| formula | symmetry | functional | result |
|---|---|---|---|
| Sr4Zn2SbP3 | Cm | HSE06 hybrid DFT | mean distance from Sb to its 2 nearest neighbours 2.750 Å; mean distance from P to its 2 nearest neighbours 2.492 Å |
| Sr4Cd2BiSb3 | Cm | HSE06 hybrid DFT | mean distance from Sb to its 2 nearest neighbours 2.974 Å; mean distance from Bi to its 2 nearest neighbours 2.932 Å |